## wurtzite GaN, (As_N–Be_Ga) defect complex, charge 0, spin 1/2, about Cs symmetry, nucleus: Ga with 4 N at 1.94 to 1.95 Å, 4.77 Å from the atom with the most spin, mean of 2 alike
r2SCAN on HSE06 geometries results
remark: the sign means little, as η is near 1
⁶⁹Ga quadrupole coupling constant: 3.10 MHz